crystal; symmetry; case; method; remark; result
amorphous In-Ga-Zn oxide (In:Ga:Zn = 1:1:2); -; "O atom (neighbours Ga at 1.82 Å (which has 3 O), Zn at 1.99 Å (4 O), Zn at 2.12 Å (4 O), In at 2.28 Å (6 O); 3.05 Å from the defect) at an O vacancy (charge +1; the missing O was bonded to 1 In and 2 Ga; nearest metals Ga at 1.8 Å, In at 2.3 Å, Ga at 3.0 Å, Zn at 3.1 Å and Ga at 3.4 Å)"; LAK on r²SCAN geometries; "not checked against measurements; a learned potential made the glass; it may ionize in a larger cell; this form is never the stable one in HSE06"; "isotropic ¹⁷O hyperfine constant a_iso -49.8 MHz; smallest-magnitude principal value of the ¹⁷O hyperfine tensor -42.7 MHz; principal ¹⁷O hyperfine coupling constant of intermediate magnitude -42.8 MHz; principal ¹⁷O hyperfine coupling constant of largest magnitude -63.9 MHz"
an extra Ru atom in hydrogenated amorphous silicon carbonitride (SiCN:H) with 39% H; -; charge 0, mean over cells' lowest sites; r²SCAN+rVV10 on r²SCAN geometries; "not checked against measurements; the glass is a bond-switching model; the glass settled further in some cells"; "solution energy with respect to elemental bulk Ru 2.17 eV; solution energy relative to an isolated Ru atom -4.50 eV"
slab model of the orthorhombic Pca21 HfO2 (001) surface (free-standing, 6 cation layers); -; polar axis c, 1×2 cell, with 2 × (OH⁻ added on the positive face and H⁺ added on the negative face), doped with 1 Y for Hf and 1 interstitial H per 52 Å² cell, dopants in the outermost cation layer at the polarization's negative face; PBEsol on r²SCAN+rVV10 geometries; not checked against measurements; solution energy (taking up bixbyite Y2O3 and H2O and giving off monoclinic HfO2) -1.614 eV per Y
gaseous FeBr⁺; -; quintet, cation of: iron monobromide; ωB97X-D3(BJ); -; "Hirshfeld atomic charge of Fe 0.95 e; Hirshfeld atomic charge of Br 0.05 e; Hirshfeld spin population on the Fe atom 3.69; Hirshfeld spin population on the Br atom 0.31"
a free-standing (100) film of 4 cation layers cut from polar orthorhombic (Pca21) Hf0.5Zr0.5O2; -; polar axis c, Hf and Zr in alternate planes, in-plane lattice relaxed, with areas as cut, bare, faces named by its polarization as cut; r²SCAN+rVV10; "not checked against measurements; the film left that phase as it relaxed, and what it became depends on the search"; "ECN of cation layer 1 from the P+ surface 5.2; ECN of cation layer 2 from the P+ surface 6.2; ECN of cation layer 3 from the P+ surface 6.2; ECN of cation layer 4 from the P+ surface 5.2"
the gas-phase reaction WCl5 + cyclo[CH2SiH2CH2SiH2] → W(CH2SiH2CH2SiH2Cl)Cl4; -; "second reactant: a molecular model of a carbosilane ring of two Si; surface modeled: a low-k organosilicate"; ωB97X-D3(BJ) (ωB97X-V for some structures); -; "activation entropy ΔS‡ at 298 K and 1 bar for the doublet pathway from isolated reactants -177.8 J/(mol K); ZPVE term in the enthalpy barrier for the doublet channel with respect to infinitely separated reactants 3.8 kJ mol⁻¹"
Si2W; I4/mmm; Li_i diffusion; RPBE on r²SCAN geometries; "not checked against measurements; may not be converged with the cell's size"; solution energy at the highest saddle point, relative to bulk Li 5.66 eV
a-ZrO2; -; reaction Zr-O + NH3 → Zr-NH2 + H-O of one molecule with one Zr-O bond, at one 2.18 Å bond picked for a low product, with the attacked Zr bonded to 6 O, and the leaving O to 4 Zr at angles of 100°, 103° and 106° to the bond, at the transition state; r²SCAN+rVV10; "a learned potential made the glass; other bonds change too; the attacked bond doesn't fully break"; "Bader charge on the attacked Zr atom 2.63 e; AIM charge on the departing oxygen atom -1.32 e; partial charge (Bader) on the molecule's N -1.41 e; Bader charge on the transferred H atom 0.51 e"
sinoite (N2OSi2); -; vacant oxygen site, charge -1, spin 1/2, about C1 symmetry, nucleus: Si with 1 O at 1.64 Å and 3 N at 1.72 to 1.74 Å, 3.18 Å from the atom with the most spin; PBEsol on HSE06 geometries; -; local spin population from Voronoi analysis 0.014 electrons
germanium (space group Fd-3m) substitutionally doped with boron to 8.1×10²⁰ atoms/cm³ (1.85 atomic percent); -; periodic array of neutral dopants, at the undoped r2SCAN lattice, no spin-orbit coupling, conduction band edge taken at L; DFT (r2SCAN); not checked against measurements; "relative band velocity at EF (doped/undoped, with the dopant-array band-folding correction) 0.99; Fermi-surface spectral weight of the unfolded band 99 %; site-projected band weight on B (Fermi surface) 1.4 %; projection of the pristine host band onto the atom the dopant replaces, at the Fermi surface 1.9 %"
clean Ru(0001); -; inhibitor layer of CF3COOH (bound by CF3COOH → C2O2F3* + ½ H2), 1.57 nm² cell; optB88-vdW//r²SCAN+rVV10; r2SCAN+rVV10 missed its lab check on layers' densities and losses; "ΔE_rxn per added molecule, 4.4 → 5.1 nm⁻² -1.41 eV; ΔE_rxn per added molecule, 5.1 → 5.7 nm⁻² -1.20 eV; ΔE_rxn per added molecule, 5.7 → 6.3 nm⁻² -0.50 eV; ΔE_rxn per added molecule, 6.3 → 7 nm⁻² 1.23 eV"
gaseous RuCp(dmpd); -; name: (cyclopentadienyl)(2,4-dimethylpentadienyl)ruthenium; B2GP-PLYP-D3(BJ)//ωB97X-D3(BJ); "not checked against measurements; the ion is at best metastable"; "AEA (anion rearranges) -0.63 eV; vertical electron detachment energy of the rearranged anion 1.23 eV"
gaseous SnCl2(OMe2); -; name: dichloro(dimethyl ether)tin; ωB97M-V//ωB97X-D3(BJ); -; "Sn 5p AO contribution to the excess-electron MO (fragmented anion) 88 %; Cl 3p AO contribution to the excess-electron MO (fragmented anion) 10 %; root-mean-square radius of the orbital occupied by the excess electron in the dissociated anion 2.1 Å"
gas-phase dissociation GaMe2Et → GaMe2 + C2H5; -; -; r²SCAN-D4//ωB97X-D3(BJ); not checked against measurements; dissociation energy at 0 K 2.74 eV
otherwise H-covered Si(001) with a (2×1) reconstruction; -; "reaction H2O(g) → OH* + H* (dissociative adsorption; OH goes to the Si atom and H to the Ge atom) at the two atoms of one dimer (bare Si and bare Ge), 2.36 nm² cell"; transition-state theory on ωB97M-V//r²SCAN+rVV10; r2SCAN+rVV10 missed its lab check on barriers; log10 k_ads→TS (k in s⁻¹) at 1000 °C 10.9
amorphous Si3N4 with 4.3 NH2 and 4.3 NH per nm²; -; "reaction NMe3 → C3H9N* (in which the surface's N-Si bond parts; NMe3 = trimethylamine), 1.16 nm² cell, gas at 10 Pa"; transition-state theory on HSE06-D3(BJ)//r²SCAN+rVV10; "r2SCAN+rVV10 missed its lab check on sticking probabilities; its edge-sharing tetrahedra may be unusually reactive; one patch of a glass that a learned potential made; the slab has a lower form"; "Arrhenius Ea of the reaction from the adsorbed state at 250 °C 1.36 eV; lg(k/s⁻¹) for the reaction starting from the adsorbed state, 250 °C -2.0; base-10 logarithm of the per-site forward rate in s⁻¹ at 250 °C, assuming no reverse reaction -8.4"